First-principles data

Formula	Space group	Case	measured	Theory	Remark	Result
Al$_{8}$Mn$_{4}$La	I4/mmm	-	-	r²SCAN + spin-orbit coupling	-	magnetocrystalline anisotropy K -0.29 MJ/m³; E$_{MAE}$ -0.094 meV per magnetic atom
Fe6GeSi	P4/mmm	-	-	DFT (r2SCAN)	-	energy of the lowest plasmon mode 19.07 eV; hyperbolic bandwidth 0.00 eV
Ir(111) bonded to TiSi-terminated Ti$_{5}$Si$_{3}$(0001) (Mn5Si3 structure)	-	-	-	r²SCAN+rVV10	this method failed its lab check	contact angle θ 38 deg
rhombohedral Sb(0001)/SiO$_{2}$(101) (I$\bar{4}$2d) Schottky contact	-	-	-	r²SCAN+rVV10 with HSE06 band edges	this method failed a lab check: a barrier's change between two metals on one substrate	E$_{c}$ − E$_{F}$ at the interface 2.01 eV; E$_{F}$ − E$_{v}$ at the interface 5.82 eV
rocksalt barium monoxide	Fm$\bar{3}$m	point defect Na$_\text{Ba}$	-	r²SCAN with HSE06 band edges	-	Franck–Condon shift for electron capture at charge 0 0.65 eV; average phonon energy for electron capture in charge state 0 32 meV; lower-bound estimate of the Huang–Rhys parameter S for electron trapping in charge state 0 20.4; classical ΔE$_{b}$ for nonradiative electron capture at charge 0 2.08 eV; emission peak energy for radiative electron capture in charge state 0 2.32 eV
BiAsSe$_{3}$	R3m	point defect V$_\text{As}$	-	hybrid DFT (HSE06)	further charges may be stable	(+/3+) transition level above the valence band 0.19 eV; (+/3+) transition level below the conduction band 0.58 eV; (3-/+) transition level above the valence band 0.43 eV; (3-/+) transition level below the conduction band 0.34 eV
Ga$_{4}$AuPdY$_{2}$	Amm2	-	-	DFT (r2SCAN)	-	abs(C$_{Q}$) for Au 107 MHz; max. NQR freq. (Au) 54.7 MHz
CoCO$_{5}$	P1	-	-	r²SCAN+U+rVV10	-	nearest-neighbour O–O distance 1.21 Å; minimum carbon–oxygen bond distance d$_{min}$ 1.26 Å; minimum cobalt–oxygen bond distance d$_{min}$ 2.03 Å
Ta$_{2}$Te	C2/m	-	-	DFT (r2SCAN)	-	elastic modulus c$_{55}$ 34.5 GPa; elastic modulus c$_{15}$ 3.7 GPa; elastic modulus c$_{25}$ 15.5 GPa; elastic modulus c$_{35}$ 10.8 GPa
tetragonal AlGaAs$_{2}$(001) [zincblende (100)]/tetragonal Pb$_{2}$ZrTiO$_{6}$(110) [perovskite (100)] heterointerface	-	-	-	r²SCAN+rVV10 with HSE06 band edges	-	valence-band offset (AlGaAs$_{2}$ minus Pb$_{2}$ZrTiO$_{6}$) 2.37 eV; conduction-band offset (AlGaAs$_{2}$ minus Pb$_{2}$ZrTiO$_{6}$) 1.01 eV
manganese dioxide (MnO$_{2}$)	P4$_{2}$/m	-	MnO2 (phase not stated): Curie-Weiss temperature -480 K	r²SCAN+U	-	Curie–Weiss θ 35 K; max. magnon speed 3.1 km/s
Na2Ni(AsO4)(CO3)	P21/m	-	-	r²SCAN+U shifted to the HSE06 gap	-	optical constant n at 589 nm 1.81
Rh$_{2}$Ni$_{3}$Cr	C2/m	-	-	DFT (r2SCAN)	-	Drude plasma energy ħΩ_p 2.40 eV; Fermi velocity v$_{F}$ (rms) 1.47 ×10⁵ m/s; product of resistivity and mean free path 14.5 ×10⁻¹⁶ Ω m²; minimum plasma frequency 1.95 eV; Drude plasma energy (maximum over directions) 2.77 eV; ρλ product along the best axis 11.2 ×10⁻¹⁶ Ω m²
P2O5	Fdd2	at 300 K	-	DFT (r2SCAN)	-	median v$_{g}$ (heat carriers) 2.7 km/s
La$_{5}$S$_{8}$	I$\bar{4}$	-	-	hybrid DFT (HSE06)	-	computed VBM–CBM gap 0.12 eV
Cr2MnIrN	Pmm2	-	-	r²SCAN + spin-orbit coupling	-	E$_{MAE}$ 1.9 meV per magnetic atom
BaMg9Au3	C2/m	-	-	DFT (r2SCAN)	-	interstitial electron count per f.u. 0.35
27R-silicon carbide	-	electron transport	-	HSE06 + spin-orbit coupling	-	peak τ-scaled power factor σS²/τ at 300 K 8.2 ×10¹⁰ W/(m K² s); peak τ-scaled power factor σS²/τ at 600 K 17 ×10¹⁰ W/(m K² s); peak τ-scaled power factor σS²/τ at 900 K 38 ×10¹⁰ W/(m K² s)
AuCuY	P$\bar{6}$m2	Mössbauer hyperfine parameters of 197Au	-	DFT (r2SCAN)	-	gold quadrupole splitting Δ 3.46 mm/s; gold electric field gradient (V$_{zz}$) 32.6 ×10²¹ V/m²; (V$_{xx}$ − V$_{yy}$)/V$_{zz}$ at the Au site 0.00
Sr2Cu4AuSb3	P-4m2	-	-	DFT (r2SCAN)	-	gold electric field gradient (V$_{zz}$) 23.0 ×10²¹ V/m²; (V$_{xx}$ − V$_{yy}$)/V$_{zz}$ at the Au site 0.00
InSr$_{5}$	Cmmm	-	-	DFT (r2SCAN)	-	indium electric field gradient (V$_{zz}$) 8.43 ×10²¹ V/m²; (V$_{xx}$ − V$_{yy}$)/V$_{zz}$ at the In site 0.39; abs(C$_{Q}$) for In 157 MHz; max. NQR freq. (In) 25.9 MHz
Zn$_{3}$Pt$_{2}$NiHf$_{3}$	P$\bar{6}$2m	-	-	DFT (r2SCAN)	-	hafnium electric field gradient (V$_{zz}$) 10.7 ×10²¹ V/m²; (V$_{xx}$ − V$_{yy}$)/V$_{zz}$ at the Hf site 0.84; abs(C$_{Q}$) for Hf 871 MHz; max. NQR freq. (Hf) 172 MHz
Pt$_{4}$CoSc$_{5}$	P4/mmm	-	-	r²SCAN + spin-orbit coupling	-	orbital magnetic moment of cobalt with spins along [110] 0.055 Bohr magnetons
NiCoY	Imma	-	-	r²SCAN + spin-orbit coupling	-	orbital magnetic moment of yttrium with spins along [0 1 0.85] -0.001 Bohr magnetons; orbital magnetic moment of cobalt with spins along [0 1 0.85] 0.075 Bohr magnetons; orbital magnetic moment of nickel with spins along [0 1 0.85] 0.027 Bohr magnetons; orbital magnetic moment of yttrium with spins along [0 1 −0.58] -0.003 Bohr magnetons; orbital magnetic moment of cobalt with spins along [0 1 −0.58] 0.072 Bohr magnetons; orbital magnetic moment of nickel with spins along [0 1 −0.58] 0.019 Bohr magnetons
IrBa$_{6}$Se$_{2}$I$_{3}$	C2/m	-	-	r²SCAN+rVV10	-	minimum barium–iridium bond distance d$_{min}$ 3.02 Å; minimum barium–selenium bond distance d$_{min}$ 3.27 Å; minimum barium–iodine bond distance d$_{min}$ 3.60 Å
terbium orthophosphate (TbPO$_{4}$)	I4$_{1}$/amd	point defect C$_\text{O}$	-	r²SCAN with HSE06 band edges	further charges may be stable; 4f levels left out	(2+/4+) transition level above the valence band 1.19 eV
wurtzite zinc(II) oxide	P6$_{3}$mc	geometry optimized with r2SCAN	band gap 3.2 eV (wurtzite)	r²SCAN with independent particles and G0W0's gap, where absorption reaches 1 per μm	-	computed E$_{g}$,opt 3.14 eV
tetragonal strontium magnesium molybdate	-	point defect Li$_\text{Mg}$, in the growth regime where the defect forms most readily	-	r²SCAN with HSE06 band edges	-	E$_{form}$ at the VBM (q = +1) 0.28 eV
ZnAuScCa	P4mm	Mössbauer hyperfine parameters of 197Au	-	DFT (r2SCAN)	-	gold quadrupole splitting Δ -1.50 mm/s; gold electric field gradient (V$_{zz}$) -14.1 ×10²¹ V/m²; (V$_{xx}$ − V$_{yy}$)/V$_{zz}$ at the Au site 0.00
IrZr$_{5}$	C2/m	Mössbauer hyperfine parameters of 193Ir	-	DFT (r2SCAN)	-	iridium quadrupole splitting Δ -2.09 mm/s; iridium electric field gradient (V$_{zz}$) -13.2 ×10²¹ V/m²; (V$_{xx}$ − V$_{yy}$)/V$_{zz}$ at the Ir site 0.43
AuIn$_{2}$(111)/single-layer Bi$_{2}$Te$_{3}$ junction	-	-	-	r²SCAN+rVV10 with HSE06 band edges	this method failed a lab check: a barrier's change between two contacts, against spectra	E$_{c}$ − E$_{F}$ at the interface -0.865 eV; E$_{F}$ − E$_{v}$ at the interface 1.303 eV
CuBi$_{3}$O$_{6}$	P2/m	-	-	GW (G₀W₀@r²SCAN)	-	computed VBM–CBM gap 1.34 eV